Calculated properties

Compound, System, Theory, Remark, Segregation energy relative to the film center (negative if favorable) [eV per La]
a free-standing (001) film of 6 cation layers cut from polar orthorhombic (Pca21) Hf0.5Zr0.5O2, "polar axis c, Hf and Zr in alternate planes, 1×2 cell, with 2 × (OH⁻ added on the positive face and H⁺ added on the negative face), doped with 1 La for Hf and 1 F for O per 53 Å² cell, dopants in the outermost cation layer at the polarization's negative face", r²SCAN+rVV10, this method missed its lab check; includes a lasting rearrangement of the host with the dopants in the middle; includes a rearrangement of a face with the dopants in the middle, -2.009